Q: What does r2SCAN+SOC give for a neutral Sc vacancy (14-fold site) in Sc3Ir2Cu (Cmmm) (24-atom cell)?
A: The density of states within about 0.4 eV of the Fermi energy is 0.478 states/eV per atom.

Q: What does MGGAC give for P_S (next to 3 Ti) in TiMoS2Se2 (P3m1, trigonal) (1-in-8 replacement)?
A: The density of states within about 0.4 eV of the Fermi energy is 0.179 states/eV per atom.

Q: What does DFT-r2SCAN give for Sc_Te× (site 2 of 3) in Sc4SiTe3 (P2/c, monoclinic) (32-atom supercell)?
A: The density of states within about 0.4 eV of the Fermi energy is 0.572 states/eV per atom.

Task: estimate the HSEsol result for Au substituting for Cu in MgLaCu2Si2 (C2/m) (1 in 8).
Answer: density of states within about 0.4 eV of the Fermi energy 0.294 states/eV per atom

Q: What does DFT-HSE06 give for V_Y× in Mg5LaY2 (I4/mmm, tetragonal) (40-atom supercell) (remark: doubtful: the average over energy may be far from the value at the Fermi level itself, and can even change the other way)?
A: The density of states within about 0.4 eV of the Fermi energy is 0.581 states/eV per atom.

Task: estimate the DFT-PBEsol result for V_C× (site 1 of 4) in Zr3Ta4C7 (P-1, triclinic) (42-atom supercell).
Answer: density of states within about 0.4 eV of the Fermi energy 0.247 states/eV per atom

Task: estimate the GFN1-xTB (tight binding) result for W2MoVS8 (Imm2, orthorhombic) (remark: doubtful: it relaxed to a cell whose proportions differ from the given one's by over 8%).
Answer: density of states within about 0.4 eV of the Fermi energy 0.481 states/eV per atom

Task: estimate the SCAN+rVV10 result for Ir_Pt (11-fold site) in diplatinum silicide (P31m, trigonal) (1-in-18 replacement).
Answer: density of states within about 0.4 eV of the Fermi energy 0.238 states/eV per atom

Q: What does BEEF-vdW give for Li_Au (next to 5 Au, 4 Ca and 1 Sc) in CaScAu4 (P4/mmm, tetragonal) (1-in-16 replacement)?
A: The density of states within about 0.4 eV of the Fermi energy is 0.500 states/eV per atom.

Q: What does DFT-HSE06 give for Zr substituting for Nb in Nb2C (P-3m1) (1 in 18)?
A: The density of states within about 0.4 eV of the Fermi energy is 0.316 states/eV per atom.

Q: What does DFT-r2SCAN give for Xe_i× in Sr4SbP2 (I-42d, tetragonal) (28-atom supercell) (remark: doubtful: the cells may differ in a second way, such as a distortion that only some of them made, so their differences needn't come from the stated change)?
A: The density of states within about 0.4 eV of the Fermi energy is 0.011 states/eV per atom.

Task: estimate the r2SCAN+D3(BJ)+SOC result for Cu_Ir in La2IrGe3 (P6/mmm, hexagonal) (1-in-4 replacement).
Answer: density of states within about 0.4 eV of the Fermi energy 0.419 states/eV per atom